At the DFT-r2SCAN level, SrOs2P2 (I4/mmm) shows a unit-cell edge length a of 4.055 Å and a unit-cell edge length c of 11.365 Å. At the DFT (LDA) level, o-ZrO2 (Pca2₁, polar) ((111) film at +1% biaxial strain) (remark: not checked against measurements) shows a cell parameter a of 5.237 Å, a cell parameter b of 5.035 Å and a unit-cell edge c of 5.046 Å. At the DFT (LDA) level, zinc blende GaN with Gd on 41.7% of the cation sites (stress-free, one quasi-random Ga28Gd20N48 cell) (remark: not checked against measurements) shows a cell parameter a of 4.773 Å. According to r2SCAN+rVV10, perovskite-structured NaTaO3 ((001) film at -3% biaxial strain, space group Pna21, pseudocubic axes a ≤ b) (remark: not checked against measurements) has a lattice parameter along the a axis of 3.751 Å, a unit-cell edge length b of 3.751 Å, a cell parameter along the c axis of 3.935 Å, a unit-cell volume per formula unit (V/Z) of 55.38 Å^3 and an average cation–anion–cation bond angle between linked octahedra of 152.0 °.